triclinic LiHFeAsO₅ [P1̄] / DFT-PBEsol (remark: not the ground state; doubtful: the result may have an error that comes from the set-up or the analysis) / theoretical width of the largest electronic gap close to E_F: 0.255 eV
tetragonal tungstia [P4̄2₁m], Al_{W} defect, 1 of 8 replaced / DSH (remark: doubtful) / theoretical width of the largest electronic gap close to E_F: 2.176 eV; vs observed: WO3 (P21/c): band gap 2.6 eV (n-type)
rhombohedral cadmium carbodiimide [R3̄m], Ti_{Cd} defect, 1 of 16 replaced / DFT-HSE06 / theoretical width of the largest electronic gap close to E_F: 2.151 eV / theoretical electronic gap between occupied and empty levels: 1.426 eV / total spin magnetic moment of the cell: 2 μ_B / largest atomic spin magnetic moment: 1.473 μ_B
cubic ThPdPb [F4̄3m], neutral V_{Th} defect, cell size N_atoms = 24 / mTASK / theoretical width of the largest electronic gap close to E_F: 0.519 eV / theoretical electronic gap between occupied and empty levels: 0.000 eV
tetragonal hafnium germanate [I4₁/amd] / DFT-HSE06 / theoretical width of the largest electronic gap close to E_F: 6.289 eV / theoretical electronic gap between occupied and empty levels: 6.289 eV
K2LiAlH6 [Fm-3m], Co substituting for Li, 1 in 4 / mBJ (remark: doubtful) / theoretical width of the largest electronic gap close to E_F: 2.089 eV
triclinic MgPb₂SnS₄ [P1̄] / LDA (VWN) / theoretical width of the largest electronic gap close to E_F: 0.343 eV / theoretical electronic gap between occupied and empty levels: 0.343 eV
triclinic Pb₂Ti₃O₈ [P1̄] / DFT-HSE06 / theoretical width of the largest electronic gap close to E_F: 3.146 eV / theoretical electronic gap between occupied and empty levels: 3.146 eV